[DFT (PBE)] ordered Ga0.25Al0.75N (Cm), (010)-oriented surface, slab thickness = 4.7 Å: conduction band minimum below the vacuum level = 3.5 eV
[WC] tungsten vanadium oxide (WVO4) (Cmmm), (010)-oriented surface, slab thickness = 6.9 Å: WF = 5.3 eV
[PBE0@PBE] SiO2 (I4/mcm), neutral O vacancy, 24-atom cell: theoretical largest Eg near the Fermi energy = 5.910 eV, theoretical electronic gap between occupied and empty levels = 5.910 eV [measured: undoped SiO2 (quartz, P3121): band gap 9.0 eV (approximate)]
[DFT-LDA] Ge2 Si2 Ta1 Ti1 (F222): density of electronic states g(E) within roughly 0.4 eV on either side of the Fermi level = 0.314 states/eV per atom
[DFT-LDA] ordered NiGe0.5Si0.5 (Pmc21), (010)-oriented surface, slab thickness = 16.8 Å: surface formation energy = 2.4 J/m^2
[MACE-MPA-0 (machine-learned potential)] ordered GaAl0.5In0.5O3 (R3): energy of mixing ΔE_mix (reference states: GaAlO3 and GaInO3, both in space group R-3) = 28.22 meV/atom
[MACE-MPA-0+D3(BJ) (machine-learned potential)] Al4As3PO16 (I-4): C44 = 17.14 GPa, frequency of the highest optical mode at Γ in the computed cell = 1093 1/cm, energy of mixing ΔE_mix (reference states: AlAsO4 and AlPO4, both in space group I-4) = 0.429 meV/atom, Poisson's ratio (Voigt–Reuss–Hill average) = 0.145, longitudinal wave velocity of the polycrystalline aggregate = 4.112 km/s, polycrystalline shear wave velocity = 2.650 km/s
[DFT (PBE)] zinc-blende mercury sulfide, (110)-oriented surface, slab thickness = 14.6 Å: conduction band minimum below the vacuum level = 5.3 eV
[PET-OMat-S (machine-learned potential)] Sc6NiTe2 (P31m), Br substituting for Te, 1 in 6: energy of substitution = 1.1 eV
[DFT (PBEsol)] strontium copper oxide (SrCuO2) (Cmcm), K_Sr defect, 1 of 8 replaced: lattice parameter a = 3.609 Å, b lattice parameter = 16.11 Å, c = 3.878 Å, average distance from the dopant site to its 7 nearest neighbors = 2.712 Å, relative change in volume per atom = 0.522 %
[DFT (PBEsol)] Ni1 P4 Si3 (I-42m), Ni_Si^{0} defect (site 2 of 2), vs. pure elements, 32 atoms/cell: defect formation energy = 0.0 eV
[r2SCAN meta-GGA] intermetallic Ta2AgAl5 (P4/mmm), Ta_Al^{0} defect (next to 8 Al and 4 Ta), periodic cell with 32 atoms: density of electronic states g(E) within roughly 0.4 eV on either side of the Fermi level = 0.469 states/eV per atom
[optB86b-vdW] B20 NiSi (P213), (001) surface, 9.0 Å film: density of electronic states g(E) within roughly 0.2 eV on either side of the Fermi level = 0.340 states/eV per atom
[HSE06@PBE] Ga2AlSb3 (P3m1), (11-20) surface, 4.4 Å film: theoretical Eg (direct) = 1.871 eV
[HSEsol] rutile TiO2 (P42/mnm), (100) surface, 9.2 Å film: theoretical bandgap energy = 4.0 eV [measured: bulk TiO2 (rutile, P42/mnm): band gap 3.0 eV (direct)]
[PBEsol+D3] tin monoxide (Pmn21), ultrathin sheet, 4-layer: cleavage energy Ecl = 0.6 J/m^2
[DFT (PBEsol)] Bi1 S1 Sb1 Te2 (Pm), (010)-oriented surface, slab thickness = 6.3 Å: surface formation energy = 0.4 J/m^2
[LAK] rhodium platinum oxide (RhPtO4) (Cmmm), Bi_Rh defect, 1 of 4 replaced (remark: doubtful: it includes the strain energy of another functional's geometry): energy of substitution = 0.5 eV
[DFT-LDA] Al2 As1 B1 Ga3 Sb5 (P1): theoretical electronic gap between occupied and empty levels = 0.037 eV
[PBE+D3(BJ)] ordered Rb0.5K0.5H (R-3m), (11-20)-oriented surface, slab thickness = 4.1 Å: VBM depth below vacuum = 3.4 eV
[DFT (PBEsol)] In2Al3Sb5 (Cm), neutral In-on-Al antisite (site 1 of 3), 30-atom cell, from the pure elements (remark: doubtful: it includes the strain energy of another functional's geometry): defect formation energy = 0.0 eV
[AM05] intermetallic CoFe (P21/m) (remark: doubtful: it includes the strain energy of another functional's geometry): formation energy per atom = 0.0 eV atom⁻¹
[SevenNet-0+D3(BJ) (machine-learned potential)] S1 Se1 Sn1 (P1), Al_Sn defect (next to 5 S and 1 Se), 1 of 8 replaced: energy of substitution = -0.9 eV
[WC] NiSi2 (Fm-3m), (111) surface, 15.7 Å film: density of electronic states g(E) within roughly 0.2 eV on either side of the Fermi level = 0.328 states/eV per atom